Calculated properties

Q: What does r2SCAN with HSE06 band edges give for Zr on the La site (ZrLa) in La2O2Te in I4/mmm?
A: The no. of unpaired electrons for defect charge +1 is 0.00, the no. of unpaired electrons for defect charge 0 is 1 and the no. of unpaired electrons for defect charge -1 is 0.00.

Q: What does r2SCAN with HSE06 band edges give for a S-site vacancy (VS) in Sr3B2S6 in C2/c (Wyckoff position 8f (0.07, 0.2, 0.93))?
A: The no. of unpaired electrons for defect charge +2 is 0.00, the no. of unpaired electrons for defect charge +1 is 1, the no. of unpaired electrons for defect charge 0 is 0.00 and the no. of unpaired electrons for defect charge -1 is 1.

Q: What does r2SCAN with HSE06 band edges give for an O-on-F antisite (O_{F}) in NaVO2F2 in P21 (2a (0.12, 1.0, 0.89))?
A: The no. of unpaired electrons for defect charge +3 is 0.00, the no. of unpaired electrons for defect charge +2 is 1, the no. of unpaired electrons for defect charge +1 is 0.00 and the no. of unpaired electrons for defect charge -1 is 0.00.

Task: estimate the r2SCAN with HSE06 band edges result for Al on the Zr site (AlZr) in La2Zr2O7 in Fd-3m.
Answer: no. of unpaired electrons for defect charge +3 0.00, no. of unpaired electrons for defect charge +2 1, no. of unpaired electrons for defect charge +1 0.00 and no. of unpaired electrons for defect charge -1 0.00